First-principles data

(Sc + V)-doped rutile TiO2 (8-f.u. cell, Ti sites substituted with 1 Sc and 1 V), lowest-energy ordering found, stress-free lattice, symmetry P1, ideal rutile axes chosen so that a ≤ b, single domain, mechanically clamped response at 0 K; r2SCAN+rVV10 with PBEsol's Born charges and ε∞ (remark: this method missed its lab check; the cell is polar, so this may be a frozen ferroelectric's response; undoped rutile TiO2 comes out much too soft); lowest principal static permittivity: 51.6; middle principal static permittivity: 61.9; highest principal static permittivity: 74.5
amorphous Al2O3 with 7.2 OH per nm², reaction O-H* + SiH3(nBu) → O-SiH2(nBu)* + H2 (SiH3(nBu) = butylsilane), 1.11 nm² cell, gas at 10 Pa; transition-state theory on HSE06-D3(BJ)//r2SCAN+rVV10 (remark: r2SCAN+rVV10 missed its lab check on sticking probabilities; a higher saddle may lie on the way; one patch of a glass that a learned potential made; the slab has a lower form); log10 of the reverse rate constant in s⁻¹ (250 °C): -2.0; log10 of the reaction probability per collision (250 °C): -6.5